Compound; Symmetry; System; Functional; Remark; Result
Ga5AlP2Sb4; P1, #1; V_{Ga}^{0} (site 3 of 3), 24-atom supercell; DFT-r2SCAN; -; "mean outward shift of the defect site's first shell of neighbours -0.213 Å; largest shift of a host atom 0.380 Å"
RhCo3; P63/mmc; neutral Rh-on-Co antisite, 24-atom cell; DFT-r2SCAN; -; "mean outward shift of the defect site's first shell of neighbours 0.032 Å; largest shift of a host atom 0.063 Å"
Y5Zn2Bi; I4/mcm; neutral Y vacancy (12-fold site), 32-atom cell; DFT-r2SCAN; -; "mean outward shift of the defect site's first shell of neighbours -0.042 Å; largest shift of a host atom 0.298 Å"
Ba2Ca2PBiO; I4mm; neutral Ba vacancy (14-fold site), 35-atom cell; DFT-r2SCAN; -; "mean outward shift of the defect site's first shell of neighbours 0.311 Å; largest shift of a host atom 0.370 Å"
RuPtGa2; P4/mmm, #123; V_{Pt}^{0}, 32-atom supercell; DFT-r2SCAN; doubtful: the result may have an error that comes from the set-up or the analysis; mean outward shift of the defect site's first shell of neighbours -0.060 Å
Cs2IrFCl5; I4mm, #107; V_{Cl}^{0} (site 2 of 2), 36-atom supercell; DFT-r2SCAN; -; "mean outward shift of the defect site's first shell of neighbours 0.054 Å; largest shift of a host atom 0.124 Å"
Ti6ZnGa; P4/mmm, #123; Zn_{Ti}^{0} (next to 4 Ga and 8 Ti), 32-atom supercell; DFT-r2SCAN; -; "mean outward shift of the defect site's first shell of neighbours -0.017 Å; largest shift of a host atom 0.032 Å"
Sc2GeSe4; R3m, #160; V_{Sc}^{0} (site 1 of 2), 28-atom supercell; r2SCAN+D3(BJ); -; "mean outward shift of the defect site's first shell of neighbours 0.086 Å; largest shift of a host atom 0.198 Å"
WCr3; P4/mmm, #123; V_{Cr}^{0} (next to 8 Cr), 32-atom supercell; DFT-r2SCAN; doubtful; "mean outward shift of the defect site's first shell of neighbours -0.008 Å; largest shift of a host atom 0.021 Å"
ordered Zr0.75Ti0.25As; P3m1, #156; V_{Zr}^{0} (site 3 of 3), 32-atom supercell; DFT-r2SCAN; -; "mean outward shift of the defect site's first shell of neighbours -0.068 Å; largest shift of a host atom 0.114 Å"
ordered TaW0.5Mo0.5C2; P3m1, #156; V_{C}^{0} (next to 3 Mo and 3 Ta), 32-atom supercell; DFT-r2SCAN; -; "mean outward shift of the defect site's first shell of neighbours 0.042 Å; largest shift of a host atom 0.052 Å"
Cs5AuO2Se; P4/mmm, #123; Au_{Se}^{0}, 36-atom supercell; DFT-r2SCAN; -; "mean outward shift of the defect site's first shell of neighbours 0.149 Å; largest shift of a host atom 0.197 Å"
RuPt2CuAl8; P422, #89; V_{Pt}^{0} (next to 8 Al and 2 Cu), 24-atom supercell; DFT-r2SCAN; -; "mean outward shift of the defect site's first shell of neighbours -0.059 Å; largest shift of a host atom 0.105 Å"